| Crystal | Space group | Case | Method | Remark | Δγ per 1% of sites (dilute random solution estimate) [mJ/m²] |
|---|---|---|---|---|---|
| Cu | Fm-3m | La on Cu's site at the intrinsic stacking fault on (111) | r2SCAN | this method missed its lab check | -9.7 |
| cubic Ru | Fm-3m | Te on Ru's site at the intrinsic stacking fault on (111) | r²SCAN (VASP) | this method missed its lab check; the reference site may not be converged | 45.5 |